With transition-state theory on optB88-vdW//r²SCAN+rVV10, we obtain for bis(cyclopentadienyl)ruthenium adsorbed on OH-terminated monoclinic HfO₂(1̄11) (2.3 terminal and 2.3 bridging OH nm⁻²) (1.31 nm² supercell) (remark: not checked against measurements; the reference surface relaxed to a lower form) a Arrhenius activation energy of molecular desorption (250 °C) of 0.72 eV, a log10 of the rate constant of molecular desorption in s⁻¹ (150 °C) of 7.8, a log10 of the rate constant of molecular desorption in s⁻¹ (250 °C) of 9.4, a log10 of the rate constant of molecular desorption in s⁻¹ (350 °C) of 10.5 and a log10 of the rate constant of molecular desorption in s⁻¹ (450 °C) of 11.3.